Calculated properties

With LAK ΔSCF on r2SCAN geometries, we obtain for a Zn atom (with a share of the trapped electrons; neighbours O at 1.95, 1.98 and 2.06 Å; nearest metal Ga at 2.31 Å; 2.45 Å from the defect) at interstitial H (charge -1; as a hydroxyl; nearest metals Zn at 2.2 Å, Zn at 2.5 Å, Ga at 2.5 Å, Ga at 2.7 Å and Ga at 2.7 Å) in a-GaZnO (Ga:Zn = 2:1) (remark: not checked against measurements; a learned potential made the glass; the structure isn't a minimum in HSE06; metals trap two of the electrons; includes a lasting rearrangement of the glass; without the cell's charged background, about 0.2 eV higher per unit of positive charge) a ΔBE(Zn 2p) relative to the Zn mean in the defect-free film of -0.43 eV.
With r2SCAN ΔSCF, we obtain for a metal with a share of the trapped electrons at an O vacancy (charge 0) in a-GaZnO (Ga:Zn = 1:2) (remark: not checked against measurements; a learned potential made the glass; some sites include a lasting rearrangement of the glass) a Zn 2p XPS binding-energy shift from the element's average in the defect-free film (mean over 24 Zn-occupied sites) of 0.02 eV, a Zn 2p BE shift vs. the defect-free film's Zn mean (lowest of 24 Zn sites) of -0.46 eV, a Zn 2p core-level binding energy shift relative to the Zn average in the defect-free film (maximum over 24 sites where the atom is Zn) of 0.54 eV, a 1σ width of the Zn 2p core-level shift (CLS) distribution for the 24 sites where that species is Zn of 0.26 eV, an average Zn 2p binding energy shift of the 4 Zn atoms coordinated by 2 O, with respect to the Zn average in the defect-free film of 0.21 eV and an average Zn 2p binding energy shift of the 19 Zn atoms coordinated by 3 O, with respect to the Zn average in the defect-free film of -0.03 eV.
Calculations on a Zn atom (neighbours O at 1.88, 1.89 and 1.95 Å; nearest metal In at 2.95 Å; 2.12 Å from the defect) at an O vacancy (charge +2; the missing O was bonded to 1 Ga and 3 Zn; nearest metals Zn at 2.1 Å, Zn at 2.3 Å, Ga at 2.9 Å, Zn at 2.9 Å and Zn at 3.4 Å) in amorphous In-Ga-Zn oxide (In:Ga:Zn = 1:1:2) with HSE06 ΔSCF on r2SCAN geometries (remark: not checked against measurements; a learned potential made the glass; without the cell's charged background, about 0.2 eV higher per unit of positive charge) yield a ΔBE(Zn 2p) relative to the Zn mean in the defect-free film of 0.72 eV.
With HSE06 ΔSCF on r2SCAN geometries, we obtain for a Zn atom (neighbours O at 1.91, 1.95 and 1.99 Å; H at 1.71 Å; nearest metal Zn at 2.82 Å; 1.71 Å from the defect) at an O vacancy holding two H (charge 0; as two H on metals; the missing O was bonded to 4 Zn; nearest metals Zn at 1.7 Å, Zn at 2.0 Å, Zn at 2.1 Å, Zn at 2.6 Å and In at 3.1 Å) in a-InZnO (In:Zn = 1:5) (remark: not checked against measurements; a learned potential made the glass) a ΔBE(Zn 2p) relative to the Zn mean in the defect-free film of 0.19 eV.
Calculations on a Zn atom (neighbours O at 1.83, 1.86 and 1.97 Å; nearest metal Zn at 2.76 Å; 3.94 Å from the defect) at interstitial H (charge +1; as a hydroxyl; nearest metals Zn at 2.6 Å, In at 2.6 Å, Ga at 2.6 Å, In at 2.7 Å and Zn at 2.8 Å) in glassy InGaZnO$_4$ with HSE06 ΔSCF on r2SCAN geometries (remark: not checked against measurements; a learned potential made the glass; includes a lasting rearrangement of the glass; without the cell's charged background, about 0.2 eV higher per unit of positive charge) yield a ΔBE(Zn 2p) relative to the Zn mean in the defect-free film of 0.70 eV.
With r2SCAN ΔSCF, we obtain for the nearest metal to an H on metal at interstitial H (charge -1) in a-InGaZnO (In:Ga:Zn = 1:4:1) (remark: not checked against measurements; a learned potential made the glass; without the cell's charged background, about 0.2 eV higher per unit of positive charge; some sites include a lasting rearrangement of the glass; most sites probably have a lower form) a Zn 2p BE shift vs. the defect-free film's Zn mean (lowest of 5 Zn sites) of -0.31 eV and a Zn 2p core-level binding energy shift relative to the Zn average in the defect-free film (maximum over 5 sites where the atom is Zn) of 0.55 eV.
With HSE06 ΔSCF on r2SCAN geometries, we obtain for a Zn atom (neighbours O at 1.94, 1.96, 2.06 and 2.10 Å; nearest metal Zn at 2.93 Å; 3.77 Å from the defect) at interstitial H (charge +1; as a hydroxyl; nearest metals Zn at 2.4 Å, In at 2.5 Å, Zn at 2.5 Å, In at 2.9 Å and Zn at 3.1 Å) in a-InZnO (In:Zn = 2:1) (remark: not checked against measurements; a learned potential made the glass; without the cell's charged background, about 0.2 eV higher per unit of positive charge) a ΔBE(Zn 2p) relative to the Zn mean in the defect-free film of 0.29 eV.
With HSE06 ΔSCF on r2SCAN geometries, we obtain for a Zn atom (neighbours O at 1.92, 1.96 and 1.99 Å; H at 1.61 Å; nearest metal Zn at 2.84 Å; 1.61 Å from the defect) at an O vacancy holding two H (charge 0; as two H on metals; the missing O was bonded to 4 Zn; nearest metals Zn at 1.6 Å, Zn at 2.1 Å, Zn at 2.1 Å, Zn at 2.7 Å and Zn at 3.5 Å) in a-GaZnO (Ga:Zn = 1:5) (remark: not checked against measurements; a learned potential made the glass; includes a lasting rearrangement of the glass) a ΔBE(Zn 2p) relative to the Zn mean in the defect-free film of 0.06 eV.
With HSE06 ΔSCF on r2SCAN geometries, we obtain for a Zn atom (with a share of the trapped electrons; neighbours O at 1.92, 2.08 and 2.21 Å; nearest metal Ga at 2.47 Å; 2.64 Å from the defect) at interstitial H (charge -1; as a hydroxyl; nearest metals Ga at 2.3 Å, Zn at 2.6 Å, In at 2.7 Å, Ga at 2.8 Å and In at 2.8 Å) in a-InGaZnO (In:Ga:Zn = 3:1:2) (remark: not checked against measurements; a learned potential made the glass; it may ionize in a larger cell; metals trap two of the electrons, and in HSE06 such forms are almost never as stable as charge +1; without the cell's charged background, about 0.2 eV higher per unit of positive charge) a ΔBE(Zn 2p) relative to the Zn mean in the defect-free film of -0.27 eV.
Calculations on a Zn atom (with a share of the trapped electrons; neighbours O at 1.96, 1.99 and 2.04 Å; nearest metal Zn at 2.48 Å; 2.11 Å from the defect) at an O vacancy with one H 3.8 Å away (charge -1; as H on metal; the missing O was bonded to 1 In, 1 Ga and 2 Zn; the metals nearest to the vacant site are Zn at 1.6 Å, In at 1.6 Å, Zn at 2.1 Å, Zn at 2.4 Å and Ga at 2.9 Å) in amorphous In-Ga-Zn oxide (In:Ga:Zn = 1:1:4) with HSE06 ΔSCF on r2SCAN geometries (remark: not checked against measurements; a learned potential made the glass; it may ionize in a larger cell; metals trap two of the electrons, and in HSE06 such forms are almost never as stable as charge +1; without the cell's charged background, about 0.2 eV higher per unit of positive charge) yield a ΔBE(Zn 2p) relative to the Zn mean in the defect-free film of -0.06 eV.
With r2SCAN ΔSCF on HSE06 geometries, we obtain for a Zn atom (bonded to 5 O at 1.97 to 2.08 Å; bonded to the added O; 0.4 Å into the amorphous In3GaZn2O8 from the interface) at interstitial O (charge -2; 0.8 Å into the amorphous In3GaZn2O8 from the interface) in a stack of amorphous HfO2 on amorphous In3GaZn2O8 (remark: atoms' shifts narrowly missed their lab check; one small model of the interface; includes a wider rearrangement of the stack) a ΔE$_B$(Zn 2p) relative to the same atom in the defect-free system of -0.60 eV.
Calculations on a phosphorus-for-sulfur substitution in zinc-blende ZnS (charge +3, atom: Zn with 3 S at 2.20 to 2.61 Å and 1 P at 2.35 Å, 2.4 Å from the defect) with HSE06 ΔSCF on r2SCAN geometries (remark: such values missed their lab check, which had only other elements) yield a Zn 2p core-electron binding energy shift (ΔCEBE) relative to the pristine lattice of 1.56 eV.
Calculations on a Zn atom (with a share of the trapped electrons; neighbours O at 1.97, 2.05 and 2.08 Å; nearest metal Ga at 2.48 Å; 2.02 Å from the defect) at an O vacancy (charge 0; the missing O was bonded to 2 Ga and 2 Zn; nearest metals Ga at 1.3 Å, Zn at 1.8 Å, Zn at 2.0 Å, Ga at 2.4 Å and Ga at 3.2 Å) in amorphous In-Ga-Zn oxide (In:Ga:Zn = 1:2:1) with LAK ΔSCF on r2SCAN geometries (remark: not checked against measurements; a learned potential made the glass; includes a lasting rearrangement of the glass) yield a ΔBE(Zn 2p) relative to the Zn mean in the defect-free film of 0.36 eV.
Calculations on a Zn atom (neighbours O at 2.01, 2.03, 2.05, 2.08, 2.39 and 2.40 Å; nearest metal In at 3.11 Å; 3.78 Å from the defect) at an O vacancy (charge +2; the missing O was bonded to 2 In and 2 Zn; nearest metals Zn at 1.8 Å, Zn at 2.0 Å, In at 2.4 Å, In at 2.4 Å and Ga at 3.1 Å) in a-InGaZnO (In:Ga:Zn = 5:1:3) with LAK ΔSCF on r2SCAN geometries (remark: not checked against measurements; a learned potential made the glass; includes a lasting rearrangement of the glass; without the cell's charged background, about 0.2 eV higher per unit of positive charge) yield a ΔBE(Zn 2p) relative to the Zn mean in the defect-free film of -0.03 eV.
With PBEsol ΔSCF on r2SCAN geometries, we obtain for a copper-for-zinc substitution in zinc(II) selenide (charge -1, atom: Zn with 4 Se at 2.42 to 2.47 Å, 4.0 Å from the defect) (remark: such values missed their lab check, which had only other elements) a Zn 2p core-electron binding energy shift (ΔCEBE) relative to the pristine lattice of -0.38 eV.
Calculations on a Zn atom (neighbours O at 1.94, 2.05, 2.16 and 2.19 Å; H at 1.66 Å; nearest metal In at 3.09 Å; 1.66 Å from the defect) at an O vacancy holding one H (charge -1; as H on metal; the missing O was bonded to 1 In, 1 Ga and 1 Zn; nearest metals Ga at 1.5 Å, In at 1.8 Å, Zn at 2.1 Å, In at 3.6 Å and In at 3.6 Å) in a-InGaZnO (In:Ga:Zn = 2:1:1) with HSE06 ΔSCF on r2SCAN geometries (remark: not checked against measurements; a learned potential made the glass; it may ionize in a larger cell; metals trap two of the electrons, and in HSE06 such forms are almost never as stable as charge +1; without the cell's charged background, about 0.2 eV higher per unit of positive charge) yield a ΔBE(Zn 2p) relative to the Zn mean in the defect-free film of -0.24 eV.